Within MACE-MPA-0 (machine-learned potential), rhombohedral ordered In0.4Al0.6As in R-3m (remark: without LO-TO splitting) is found to have an ω_max(Γ) of 226 cm-1.

hexagonal Cs2AgAuTe2 in P-6m2 (uniaxial strain ε = +0.5% along [0001]) was studied in GGA-PBEsol (remark: without LO-TO splitting), where its ω_max(Γ) equals 145 cm-1.